First-principles data

1. trigonal Hf1 N2 Zr1 (P-3m1, trigonal), substitutional Ta impurity at the Hf site (site 1 of 2), x_Ta = 11.1%: rev-vdW-DF2 mean density of states in a window of roughly ±0.4 eV centred on E<sub>F</sub> 0.317 states/eV per atom
2. Hf2Ti3N5 (R-3m): DFT-PBEsol mean density of states in a window of roughly ±0.4 eV centred on E<sub>F</sub> 0.386 states/eV per atom
3. monoclinic Ge1 S2 Se2 Si1 (P2<sub>1</sub>/m, monoclinic): DFT (LDA) (remark: doubtful) mean density of states in a window of roughly ±0.4 eV centred on E<sub>F</sub> 0.189 states/eV per atom
4. rhombohedral C3 Nb2 Ta2 (R3m, rhombohedral): DFT-PBE mean density of states in a window of roughly ±0.4 eV centred on E<sub>F</sub> 0.356 states/eV per atom
5. Ti6Pt7Al16 (Fm-3m): DFT-PBE mean density of states in a window of roughly ±0.4 eV centred on E<sub>F</sub> 0.347 states/eV per atom
6. La2Ru6Si3Ge (P-6m2): optB88-vdW mean density of states in a window of roughly ±0.4 eV centred on E<sub>F</sub> 0.846 states/eV per atom
7. hexagonal S8 W3 Zr1 (P-6m2, hexagonal), substitutional Cl impurity at the S site (site 1 of 4), 1/24 substitution: optB88-vdW mean density of states in a window of roughly ±0.4 eV centred on E<sub>F</sub> 0.185 states/eV per atom
8. trigonal S2 Te2 V1 W1 (P3m1, trigonal): r²SCAN+rVV10 mean density of states in a window of roughly ±0.4 eV centred on E<sub>F</sub> 0.212 states/eV per atom, spin polarization near the Fermi level -23.49 %, max. atomic spin moment m<sub>s</sub> 0.934 μ_B
9. CrMo3C2N2 (P-3m1): DFT-PBEsol (remark: doubtful) mean density of states in a window of roughly ±0.4 eV centred on E<sub>F</sub> 0.387 states/eV per atom
10. Hf<sub>2</sub>CSn MAX phase, substitutional N impurity at the C site, x_N = 25%: DFT-r2SCAN mean density of states in a window of roughly ±0.4 eV centred on E<sub>F</sub> 0.342 states/eV per atom
11. tetragonal Th2 Zn1 (I4/mcm, tetragonal): DFT-r2SCAN mean density of states in a window of roughly ±0.4 eV centred on E<sub>F</sub> 1.023 states/eV per atom
12. α-diplatinum silicide: DFT-PBE mean density of states in a window of roughly ±0.4 eV centred on E<sub>F</sub> 0.279 states/eV per atom
13. 1T-platinum ditelluride: DFT (LDA) mean density of states in a window of roughly ±0.4 eV centred on E<sub>F</sub> 0.411 states/eV per atom
14. hexagonal Ge3 La1 V1 (P6<sub>3</sub>/mmc, hexagonal): WC mean density of states in a window of roughly ±0.4 eV centred on E<sub>F</sub> 0.479 states/eV per atom
15. pyrite-type palladium diselenide: optB86b-vdW mean density of states in a window of roughly ±0.4 eV centred on E<sub>F</sub> 0.591 states/eV per atom
16. IrPtGe2 (Pmn21): SCAN mean density of states in a window of roughly ±0.4 eV centred on E<sub>F</sub> 0.152 states/eV per atom
17. orthorhombic Ge2 La2 Sn1 Zn6 (Amm2, orthorhombic): DFT-PBEsol mean density of states in a window of roughly ±0.4 eV centred on E<sub>F</sub> 0.196 states/eV per atom, energy relative to the composition-weighted average of La<sub>2</sub>Zn<sub>6</sub>Ge<sub>3</sub> and La<sub>2</sub>Zn<sub>6</sub>Sn<sub>3</sub> in their P-62m forms 8.413 meV per atom
18. cubic Ni2 Zr1 (Fd-3m, cubic): LDA (VWN) mean density of states in a window of roughly ±0.4 eV centred on E<sub>F</sub> 1.019 states/eV per atom
19. monoclinic Ge3 Si2 Sn5 (Cm, monoclinic): DFT-r2SCAN mean density of states in a window of roughly ±0.4 eV centred on E<sub>F</sub> 0.087 states/eV per atom
20. rock-salt TiN (Fm-3m), neutral Ti vacancy, 32-atom cell: LAK mean density of states in a window of roughly ±0.4 eV centred on E<sub>F</sub> 0.407 states/eV per atom
21. hexagonal Ag1 As2 Pt1 Sr2 (P-6m2, hexagonal), neutral Pt vacancy, 24-atom simulation cell: DFT-PBE (remark: doubtful: the average over energy may be far from the value at the Fermi level itself, and can even change the other way) mean density of states in a window of roughly ±0.4 eV centred on E<sub>F</sub> 0.271 states/eV per atom
22. MgMn6AlGa2As3 (P-6m2): DFT (LDA) mean density of states in a window of roughly ±0.4 eV centred on E<sub>F</sub> 0.752 states/eV per atom, spin polarization near the Fermi level 12.74 %, max. atomic spin moment m<sub>s</sub> 1.877 μ_B
23. A15 Mo<sub>3</sub>Ga, substitutional Pb impurity at the Ga site, 1/8 substitution: AM05 mean density of states in a window of roughly ±0.4 eV centred on E<sub>F</sub> 0.479 states/eV per atom
24. BaSrSi4 (P2/m), La substituting for Ba, 1 in 4: DFT-PBEsol mean density of states in a window of roughly ±0.4 eV centred on E<sub>F</sub> 0.333 states/eV per atom
25. monoclinic Ca3 Ga8 (C2/m, monoclinic): DFT-PBEsol mean density of states in a window of roughly ±0.4 eV centred on E<sub>F</sub> 0.334 states/eV per atom
26. tetragonal Fe1 Ni2 (I4/mmm, tetragonal): DFT-r2SCAN mean density of states in a window of roughly ±0.4 eV centred on E<sub>F</sub> 0.704 states/eV per atom, spin polarization near the Fermi level -61.96 %, max. atomic spin moment m<sub>s</sub> 2.882 μ_B
27. trigonal C3 Ge2 Si4 Sn1 (P3m1, trigonal), neutral antisite Ge on the C sublattice (site 2 of 3), 30-atom simulation cell: DFT-PBEsol mean density of states in a window of roughly ±0.4 eV centred on E<sub>F</sub> 0.156 states/eV per atom
28. rock salt nickel hydride: vdW-DF-cx mean density of states in a window of roughly ±0.4 eV centred on E<sub>F</sub> 0.560 states/eV per atom
29. TiMoSe2Te2 (P-6m2), under -0.8% of biaxial strain in the (0001) plane (on the ordered crystal's own axes): DFT (LDA) mean density of states in a window of roughly ±0.4 eV centred on E<sub>F</sub> 0.520 states/eV per atom
30. RuNiAl6 (P-6m2), neutral Ni-on-Al antisite (next to 7 Al, 1 Ni and 3 Ru), 32-atom cell: DFT-r2SCAN mean density of states in a window of roughly ±0.4 eV centred on E<sub>F</sub> 0.211 states/eV per atom
31. rhombohedral Au1 Pd1 (R-3m, rhombohedral), neutral antisite Pd on the Au sublattice, 32-atom simulation cell: DFT-PBE (remark: doubtful) mean density of states in a window of roughly ±0.4 eV centred on E<sub>F</sub> 0.684 states/eV per atom
32. α-tin (Fd-3m, cubic): DFT-PBEsol mean density of states in a window of roughly ±0.4 eV centred on E<sub>F</sub> 0.079 states/eV per atom, largest normal-mode wavenumber at the simulation cell's Brillouin-zone center 191.5 cm⁻¹